Calculated properties

formula	case	method	remark	C-H distance in the transition state (breaking bond) [Å]	magnitude of the transition state's imaginary frequency (rigid slab) [cm-1]	net Bader charge on the adsorbate in the transition state [e]	zero-point correction to the forward barrier [eV]
CH2CCHCHCHCCH* → CHCCHCHCHCCH* + H* on Rh(100)	-	rev-vdW-DF2	-	1.56	803	-0.70	-0.10
the reaction CH3CHCH2NCH3* → CH3CHCHNCH3* + H* on Al/Cu-terminated θ-CuAl2(101)	-	rev-vdW-DF2	-	1.60	794	-1.33	-0.19
HCOOH* dissociation to COOH* + H* on CH2CHCH2/Ru(0001) with 2.9 CH2CHCH2 species/nm²	in-plane cell area 1.02 nm²	rev-vdW-DF2	-	1.39	466	-0.64	-0.12
the reaction CH3C(O)2CHC(CH2)O* → CH3C(O)2CHC(CH)O* + H* on Ir(100)	-	rev-vdW-DF2	-	1.49	780	-1.31	-0.15
dissociation of adsorbed Ni(CH2CHCH2)2 into adsorbed Ni(CH2CHCH2)(CH2CHCH) and H on N(CH3)2-precovered Ni/Si-terminated NiSi(111) (2.6 N(CH3)2/nm²)	in-plane cell area 1.16 nm²	rev-vdW-DF2	the layer rearranges into a higher form than its reference, and a lower one may exist	1.45	1204	-2.00	-0.18
HCHO* dissociation to HCO* + H* on CH2CHCH2/Mo(110) with 2.7 CH2CHCH2 species/nm²	in-plane cell area 1.12 nm²	rev-vdW-DF2	-	1.48	935	-1.09	-0.12
the reaction Ti(CH3CH(CH3)O)4* → Ti(CH3CH(CH3)O)3(CH3C(CH3)O)* + H* on Si-terminated C54-TiSi2(111) precovered with 8.8 Si per nm²	1.82 nm² cell	rev-vdW-DF2	the barrier may be too high, as the path starts above the reactants' lowest state; the search may have missed a lower arrangement of the layer	2.21	30	-0.56	-0.18
the reaction CH3C(CH2)(CH3)NH2* → CH3C(CH2)2NH2* + H* on Pt(111)	-	rev-vdW-DF2	-	1.45	893	0.29	-0.13